DFT results

[DFT (PBEsol)] As2GaIn [Cm, No. 8], (001)-plane biaxial strain: -2%: energy relative to the unstrained cell = 8.280 meV/atom, mean in-plane stress, positive in tension = -2.599 GPa
[SCAN] AlLa2O6Sc [R-3, No. 148], (0001)-plane biaxial strain: -1.6%: energy relative to the unstrained cell = 8.087 meV/atom, mean in-plane stress, positive in tension = -6.534 GPa